Calculated properties

crystal & symmetry & system & theory & remark & result \\
\hline
amorphous InGaZnO$_4$ surface with an OH density of 6.9 nm⁻² & - & reaction O-H* + O-WF5* → (O)2WF4* + HF (later ligand exchange; following O-H* + WF6 → O-WF5* + HF; the grafted W is bonded to one O and one OH of the surface), 1.16 nm² supercell & RPBE//r2SCAN+rVV10 & not checked against measurements; one patch of a glass that a learned potential made & ΔE$_{rxn}$ (separated products) -0.44 eV; ΔE$_{rxn}$ (adsorbed products, before desorption) -0.56 eV; energy needed to release the adsorbed product into the gas phase 0.12 eV \\
the reaction Ru(dmbd)(CO)2* → Ru(CO)2* + dmbd* on Ru(10-15) & - & dmbd: 2,3-dimethylbutadiene & RPBE//rev-vdW-DF2 & this method puts whole depositions too far uphill; a bond is so stretched that an adsorbate may be little more than its pieces & ΔE$_r$ (each adsorbed species calculated separately) -0.51 eV \\
α-quartz SiO$_2$ & #154 & hydrogen at an interstitial site paired with an oxygen self-interstitial, q = +1 & DFT (r2SCAN) & - & O Bader charge (one atom, 0.5 Å from the defect center) -0.61 e; O Bader charge (one atom, 1.7 Å from the defect center) -0.99 e; O Bader charge (one atom, 2.1 Å from the defect center) -1.60 e; O Bader charge (one atom, 2.4 Å from the defect center) -1.60 e; O Bader charge (one atom, 2.6 Å from the defect center) -1.61 e; q$_{Bader}$(Si) averaged over 2 atoms 2.7 Å from the defect center 3.22 e \\
freestanding HfO$_2$ membrane with (211) faces and 5 cation layers, derived from the antipolar orthorhombic Pbca polymorph & - & indexing cell 10.0 × 5.2 × 5.0 Å, biaxial strain: -3%, adsorbates: none & r2SCAN+rVV10 & not checked against measurements & mean cation q$_{Bader}$ (cation layer 1 from the surface, two-face average) 2.63 e; mean cation q$_{Bader}$ (cation layer 2 from the surface, two-face average) 2.65 e; mean cation q$_{Bader}$ (cation layer 3 from the surface, two-face average) 2.65 e \\